DFT results

beta-trisilicon tetranitride, As_N, N(6h) site, q = 0, As relaxed off-center, defect concentration 1×10²⁰ cm⁻³
functional: HSE06 (partly with r²SCAN force constants) + T-matrix and Boltzmann transport
remark: the same calculation in r2SCAN missed its lab check; this method makes the pure crystal's conductivity far too high
average inverse relaxation time for phonon-defect scattering at 2 THz: 2.0 ns⁻¹
average inverse relaxation time for phonon-defect scattering at 3 THz: 140 ns⁻¹
average inverse relaxation time for phonon-defect scattering at 4 THz: 120 ns⁻¹
average inverse relaxation time for phonon-defect scattering at 6 THz: 150 ns⁻¹
average inverse relaxation time for phonon-defect scattering at 8 THz: 120 ns⁻¹
average inverse relaxation time for phonon-defect scattering at 12 THz: 130 ns⁻¹

magnesium monoxide, Al_Mg, charge +1, defect conc. 1E20 cm-3, w/o free-carrier scattering
functional: r²SCAN + T-matrix and Boltzmann transport
remark: this method missed its lab check on dopants that give free carriers; the defect's scattering is probably a little low
average inverse relaxation time for phonon-defect scattering at 2 THz: 0.039 ns⁻¹
average inverse relaxation time for phonon-defect scattering at 3 THz: 0.21 ns⁻¹
average inverse relaxation time for phonon-defect scattering at 4 THz: 0.72 ns⁻¹
average inverse relaxation time for phonon-defect scattering at 6 THz: 9.7 ns⁻¹
average inverse relaxation time for phonon-defect scattering at 8 THz: 55 ns⁻¹
average inverse relaxation time for phonon-defect scattering at 12 THz: 67 ns⁻¹

bixbyite indium sesquioxide, Zn_In, C2 site of the In sublattice, net charge -1, 1x10^20 defects per cm^3, ignoring scattering by free electrons and holes
functional: r²SCAN + T-matrix and Boltzmann transport
remark: this method missed its lab check on dopants that give free carriers; the defect's scattering is probably a little low
average inverse relaxation time for phonon-defect scattering at 0.5 THz: 0.017 ns⁻¹
average inverse relaxation time for phonon-defect scattering at 1 THz: 0.26 ns⁻¹
average inverse relaxation time for phonon-defect scattering at 1.5 THz: 1.2 ns⁻¹
average inverse relaxation time for phonon-defect scattering at 2 THz: 3.7 ns⁻¹
average inverse relaxation time for phonon-defect scattering at 3 THz: 12 ns⁻¹
average inverse relaxation time for phonon-defect scattering at 4 THz: 23 ns⁻¹

zinc-blende Ge₀.₅Si₀.₅, W_Si, ordered structure, neutral charge state, 2 unpaired electrons, defect concentration 1×10²⁰ cm⁻³
functional: HSE06 (partly with r²SCAN force constants) + T-matrix and Boltzmann transport
remark: the same calculation in r2SCAN missed its lab check; leaves out scattering by the defect's spin or reorientation; from a small supercell, whose images affect the defect strongly; the real, disordered material conducts heat much less well
average inverse relaxation time for phonon-defect scattering at 0.5 THz: 0.066 ns⁻¹
average inverse relaxation time for phonon-defect scattering at 1 THz: 1.5 ns⁻¹
average inverse relaxation time for phonon-defect scattering at 1.5 THz: 22 ns⁻¹
average inverse relaxation time for phonon-defect scattering at 2 THz: 290 ns⁻¹
average inverse relaxation time for phonon-defect scattering at 3 THz: 110 ns⁻¹
average inverse relaxation time for phonon-defect scattering at 4 THz: 78 ns⁻¹

3C-SiC (F-43m), Zn on C's site, charge +1, 3 unpaired electrons, no free-carrier scattering, 1e20 defects/cm³
functional: PBEsol (partly with r²SCAN force constants) + T-matrix and Boltzmann transport
remark: the same calculation in r2SCAN missed its lab check on dopants that give free carriers; the defect's scattering is probably a little low; leaves out scattering by the defect's spin or reorientation; from a small supercell, whose images affect the defect strongly
average inverse relaxation time for phonon-defect scattering at 2 THz: 0.87 ns⁻¹
average inverse relaxation time for phonon-defect scattering at 3 THz: 18 ns⁻¹
average inverse relaxation time for phonon-defect scattering at 4 THz: 490 ns⁻¹
average inverse relaxation time for phonon-defect scattering at 6 THz: 56 ns⁻¹
average inverse relaxation time for phonon-defect scattering at 8 THz: 130 ns⁻¹
average inverse relaxation time for phonon-defect scattering at 12 THz: 140 ns⁻¹

monoclinic gallia, C_O, 3-fold O site with 2 tetrahedral Ga neighbors, q = +4, C relaxes off-site into a C_i–V_O-like configuration, without free-carrier scattering, defect density 1e20 cm^-3
functional: PBEsol (partly with r²SCAN force constants) + T-matrix and Boltzmann transport
remark: the same calculation in r2SCAN missed its lab check on dopants that give free carriers; the defect's scattering is probably a little low; rough, as an atom is too loosely held to be harmonic
average inverse relaxation time for phonon-defect scattering at 1.5 THz: 250 ns⁻¹
average inverse relaxation time for phonon-defect scattering at 2 THz: 230 ns⁻¹
average inverse relaxation time for phonon-defect scattering at 3 THz: 280 ns⁻¹
average inverse relaxation time for phonon-defect scattering at 4 THz: 230 ns⁻¹
average inverse relaxation time for phonon-defect scattering at 6 THz: 230 ns⁻¹

zinc-blende GaP (F-43m), B on Ga's site, neutral, 1e20 defects/cm³
functional: r²SCAN + T-matrix and Boltzmann transport
remark: this method missed its lab check
average inverse relaxation time for phonon-defect scattering at 0.5 THz: 0.010 ns⁻¹
average inverse relaxation time for phonon-defect scattering at 1 THz: 0.17 ns⁻¹
average inverse relaxation time for phonon-defect scattering at 1.5 THz: 1.0 ns⁻¹
average inverse relaxation time for phonon-defect scattering at 2 THz: 4.1 ns⁻¹
average inverse relaxation time for phonon-defect scattering at 3 THz: 33 ns⁻¹

gallium monoarsenide, Pb_Ga, charge +1, defect conc. 1E20 cm-3, w/o free-carrier scattering
functional: PBEsol (partly with r²SCAN force constants) + T-matrix and Boltzmann transport
remark: the same calculation in r2SCAN missed its lab check on dopants that give free carriers; the defect's scattering is probably a little low; from a small supercell, whose images affect the defect strongly
average inverse relaxation time for phonon-defect scattering at 0.5 THz: 0.069 ns⁻¹
average inverse relaxation time for phonon-defect scattering at 1 THz: 3.0 ns⁻¹
average inverse relaxation time for phonon-defect scattering at 1.5 THz: 140 ns⁻¹
average inverse relaxation time for phonon-defect scattering at 2 THz: 41 ns⁻¹
average inverse relaxation time for phonon-defect scattering at 3 THz: 32 ns⁻¹
average inverse relaxation time for phonon-defect scattering at 4 THz: 16 ns⁻¹

zinc-blende AlP (F-43m), B on P's site, charge -2, no free-carrier scattering, 1e20 defects/cm³
functional: r²SCAN + T-matrix and Boltzmann transport
remark: this method missed its lab check on dopants that give free carriers; the defect's scattering is probably a little low
average inverse relaxation time for phonon-defect scattering at 1 THz: 0.028 ns⁻¹
average inverse relaxation time for phonon-defect scattering at 1.5 THz: 0.16 ns⁻¹
average inverse relaxation time for phonon-defect scattering at 2 THz: 0.51 ns⁻¹
average inverse relaxation time for phonon-defect scattering at 3 THz: 2.4 ns⁻¹
average inverse relaxation time for phonon-defect scattering at 4 THz: 14 ns⁻¹
average inverse relaxation time for phonon-defect scattering at 6 THz: 47 ns⁻¹

cubic BAs (F-43m), Co on B's site, charge -1, 3 unpaired electrons, no free-carrier scattering, 1e20 defects/cm³
functional: HSE06 (partly with r²SCAN force constants) + T-matrix and Boltzmann transport
remark: the same calculation in r2SCAN missed its lab check on dopants that give free carriers; leaves out scattering by the defect's spin or reorientation; from a small supercell, whose images affect the defect strongly
average inverse relaxation time for phonon-defect scattering at 1.5 THz: 0.38 ns⁻¹
average inverse relaxation time for phonon-defect scattering at 2 THz: 1.4 ns⁻¹
average inverse relaxation time for phonon-defect scattering at 3 THz: 18 ns⁻¹
average inverse relaxation time for phonon-defect scattering at 4 THz: 160 ns⁻¹
average inverse relaxation time for phonon-defect scattering at 6 THz: 71 ns⁻¹
average inverse relaxation time for phonon-defect scattering at 8 THz: 43 ns⁻¹

alpha-aluminium oxide (R-3c, No. 167), As_Al, charge +2, defect conc. 1E20 cm-3, w/o free-carrier scattering
functional: PBEsol (partly with r²SCAN force constants) + T-matrix and Boltzmann transport
remark: the same calculation in r2SCAN missed its lab check on dopants that give free carriers; the defect's scattering is probably a little low
average inverse relaxation time for phonon-defect scattering at 2 THz: 0.40 ns⁻¹
average inverse relaxation time for phonon-defect scattering at 3 THz: 2.6 ns⁻¹
average inverse relaxation time for phonon-defect scattering at 4 THz: 13 ns⁻¹
average inverse relaxation time for phonon-defect scattering at 6 THz: 150 ns⁻¹
average inverse relaxation time for phonon-defect scattering at 8 THz: 110 ns⁻¹
average inverse relaxation time for phonon-defect scattering at 12 THz: 130 ns⁻¹

indium monophosphide, Si_In, charge +1, defect conc. 1E20 cm-3, w/o free-carrier scattering
functional: r²SCAN + T-matrix and Boltzmann transport
remark: this method missed its lab check on dopants that give free carriers; the defect's scattering is probably a little low
average inverse relaxation time for phonon-defect scattering at 0.5 THz: 0.044 ns⁻¹
average inverse relaxation time for phonon-defect scattering at 1 THz: 0.94 ns⁻¹
average inverse relaxation time for phonon-defect scattering at 1.5 THz: 8.1 ns⁻¹
average inverse relaxation time for phonon-defect scattering at 2 THz: 29 ns⁻¹
average inverse relaxation time for phonon-defect scattering at 3 THz: 93 ns⁻¹

IGZO (R3m, No. 160), Sc_Zn, ordered cell, defect charge +1, defect density 1e20 cm⁻³, scattering by free carriers not included
functional: HSE06 (partly with r²SCAN force constants) + T-matrix and Boltzmann transport
remark: the same calculation in r2SCAN missed its lab check on dopants that give free carriers; the defect's scattering is probably a little low; the real, disordered material conducts heat much less well
average inverse relaxation time for phonon-defect scattering at 0.5 THz: 0.0028 ns⁻¹
average inverse relaxation time for phonon-defect scattering at 1 THz: 0.033 ns⁻¹
average inverse relaxation time for phonon-defect scattering at 1.5 THz: 0.17 ns⁻¹
average inverse relaxation time for phonon-defect scattering at 2 THz: 0.76 ns⁻¹
average inverse relaxation time for phonon-defect scattering at 3 THz: 22 ns⁻¹
average inverse relaxation time for phonon-defect scattering at 4 THz: 14 ns⁻¹

gallium mononitride, Sc_Ga, neutral, defect concentration 1 × 10²⁰ cm⁻³
functional: HSE06 (partly with r²SCAN force constants) + T-matrix and Boltzmann transport
remark: the same calculation in r2SCAN missed its lab check; from a small supercell, whose images affect the defect strongly
average inverse relaxation time for phonon-defect scattering at 1 THz: 0.064 ns⁻¹
average inverse relaxation time for phonon-defect scattering at 1.5 THz: 0.32 ns⁻¹
average inverse relaxation time for phonon-defect scattering at 2 THz: 0.98 ns⁻¹
average inverse relaxation time for phonon-defect scattering at 3 THz: 4.9 ns⁻¹
average inverse relaxation time for phonon-defect scattering at 4 THz: 16 ns⁻¹
average inverse relaxation time for phonon-defect scattering at 6 THz: 10 ns⁻¹

zinc monoxide, As_O, charge 0, 1 unpaired e⁻, defect conc. 1E20/cm³
functional: HSE06 (partly with r²SCAN force constants) + T-matrix and Boltzmann transport
remark: the same calculation in r2SCAN missed its lab check; leaves out scattering by the defect's spin or reorientation
average inverse relaxation time for phonon-defect scattering at 1.5 THz: 58 ns⁻¹
average inverse relaxation time for phonon-defect scattering at 2 THz: 220 ns⁻¹
average inverse relaxation time for phonon-defect scattering at 3 THz: 83 ns⁻¹
average inverse relaxation time for phonon-defect scattering at 4 THz: 77 ns⁻¹

germanium, Li_Ge, defect charge -3, off-center Li resembling an interstitial next to a vacancy, scattering by free carriers excluded, 1e20 defects per cm³
functional: r²SCAN + T-matrix and Boltzmann transport
remark: this method missed its lab check on dopants that give free carriers; rough, as its electronic state depends on the k-points; rough, as an atom is too loosely held to be harmonic; sensitive to a small gap between the defect's levels
average inverse relaxation time for phonon-defect scattering at 0.5 THz: 0.34 ns⁻¹
average inverse relaxation time for phonon-defect scattering at 1 THz: 7.0 ns⁻¹
average inverse relaxation time for phonon-defect scattering at 1.5 THz: 100 ns⁻¹
average inverse relaxation time for phonon-defect scattering at 2 THz: 120 ns⁻¹
average inverse relaxation time for phonon-defect scattering at 3 THz: 120 ns⁻¹
average inverse relaxation time for phonon-defect scattering at 4 THz: 99 ns⁻¹

boron nitride (F-43m, No. 216), Asᵢ, charge -1, defect conc. 1E20 cm-3, w/o free-carrier scattering
functional: r²SCAN + T-matrix and Boltzmann transport
remark: this method missed its lab check on dopants that give free carriers; the defect's scattering is probably a little low
average inverse relaxation time for phonon-defect scattering at 3 THz: 1.2 ns⁻¹
average inverse relaxation time for phonon-defect scattering at 4 THz: 4.6 ns⁻¹
average inverse relaxation time for phonon-defect scattering at 6 THz: 52 ns⁻¹
average inverse relaxation time for phonon-defect scattering at 8 THz: 500 ns⁻¹
average inverse relaxation time for phonon-defect scattering at 12 THz: 220 ns⁻¹
average inverse relaxation time for phonon-defect scattering at 16 THz: 200 ns⁻¹

diamond (carbon), Mnᵢ, charge +1, defect conc. 1E20 cm-3, w/o free-carrier scattering
functional: PBEsol (partly with r²SCAN force constants) + T-matrix and Boltzmann transport
remark: the same calculation in r2SCAN missed its lab check on dopants that give free carriers; from a small supercell, whose images affect the defect strongly; rough, as a distortion around the defect is nearly unstable
average inverse relaxation time for phonon-defect scattering at 4 THz: 59 ns⁻¹
average inverse relaxation time for phonon-defect scattering at 6 THz: 610 ns⁻¹
average inverse relaxation time for phonon-defect scattering at 8 THz: 220 ns⁻¹
average inverse relaxation time for phonon-defect scattering at 12 THz: 210 ns⁻¹
average inverse relaxation time for phonon-defect scattering at 16 THz: 210 ns⁻¹
average inverse relaxation time for phonon-defect scattering at 24 THz: 200 ns⁻¹

c-boron monophosphide, Si_P, charge -1, defect conc. 1E20 cm-3, w/o free-carrier scattering
functional: HSE06 (partly with r²SCAN force constants) + T-matrix and Boltzmann transport
remark: the same calculation in r2SCAN missed its lab check on dopants that give free carriers; the change in the bonds probably reaches beyond the atoms calculated
average inverse relaxation time for phonon-defect scattering at 1.5 THz: 0.0017 ns⁻¹
average inverse relaxation time for phonon-defect scattering at 2 THz: 0.0053 ns⁻¹
average inverse relaxation time for phonon-defect scattering at 3 THz: 0.026 ns⁻¹
average inverse relaxation time for phonon-defect scattering at 4 THz: 0.085 ns⁻¹
average inverse relaxation time for phonon-defect scattering at 6 THz: 0.86 ns⁻¹
average inverse relaxation time for phonon-defect scattering at 8 THz: 6.9 ns⁻¹

wurtzite beryllium monoxide, B_Be, 1×10²⁰ cm⁻³ defects in the -1 charge state, B displaced from the lattice site on relaxation, without phonon–carrier scattering
functional: HSE06 (partly with r²SCAN force constants) + T-matrix and Boltzmann transport
remark: the same calculation in r2SCAN missed its lab check on dopants that give free carriers; the defect's scattering is probably a little low
average inverse relaxation time for phonon-defect scattering at 3 THz: 5.3 ns⁻¹
average inverse relaxation time for phonon-defect scattering at 4 THz: 31 ns⁻¹
average inverse relaxation time for phonon-defect scattering at 6 THz: 170 ns⁻¹
average inverse relaxation time for phonon-defect scattering at 8 THz: 130 ns⁻¹
average inverse relaxation time for phonon-defect scattering at 12 THz: 150 ns⁻¹
average inverse relaxation time for phonon-defect scattering at 16 THz: 160 ns⁻¹

aluminium nitride, Pt_Al, neutral defect with 3 unpaired electrons, concentration 1 × 10²⁰ cm⁻³
functional: PBEsol (partly with r²SCAN force constants) + T-matrix and Boltzmann transport
remark: the same calculation in r2SCAN missed its lab check; leaves out scattering by the defect's spin or reorientation
average inverse relaxation time for phonon-defect scattering at 2 THz: 970 ns⁻¹
average inverse relaxation time for phonon-defect scattering at 3 THz: 38 ns⁻¹
average inverse relaxation time for phonon-defect scattering at 4 THz: 30 ns⁻¹
average inverse relaxation time for phonon-defect scattering at 6 THz: 55 ns⁻¹
average inverse relaxation time for phonon-defect scattering at 8 THz: 97 ns⁻¹
average inverse relaxation time for phonon-defect scattering at 12 THz: 110 ns⁻¹

elemental silicon, O_Si, neutral, off-site O, vacancy–interstitial-like, defect concentration 1×10²⁰ cm⁻³
functional: PBEsol (partly with r²SCAN force constants) + T-matrix and Boltzmann transport
remark: the same calculation in r2SCAN missed its lab check; from a small supercell, whose images affect the defect strongly
average inverse relaxation time for phonon-defect scattering at 1 THz: 1.6 ns⁻¹
average inverse relaxation time for phonon-defect scattering at 1.5 THz: 35 ns⁻¹
average inverse relaxation time for phonon-defect scattering at 2 THz: 210 ns⁻¹
average inverse relaxation time for phonon-defect scattering at 3 THz: 100 ns⁻¹
average inverse relaxation time for phonon-defect scattering at 4 THz: 120 ns⁻¹
average inverse relaxation time for phonon-defect scattering at 6 THz: 130 ns⁻¹

aluminium arsenide, C_Al, charge -1, defect conc. 1E20 cm-3, w/o free-carrier scattering
functional: PBEsol (partly with r²SCAN force constants) + T-matrix and Boltzmann transport
remark: the same calculation in r2SCAN missed its lab check on dopants that give free carriers; the defect's scattering is probably a little low; from a small supercell, whose images affect the defect strongly
average inverse relaxation time for phonon-defect scattering at 0.5 THz: 0.044 ns⁻¹
average inverse relaxation time for phonon-defect scattering at 1 THz: 0.80 ns⁻¹
average inverse relaxation time for phonon-defect scattering at 1.5 THz: 5.2 ns⁻¹
average inverse relaxation time for phonon-defect scattering at 2 THz: 24 ns⁻¹
average inverse relaxation time for phonon-defect scattering at 3 THz: 36 ns⁻¹
average inverse relaxation time for phonon-defect scattering at 4 THz: 26 ns⁻¹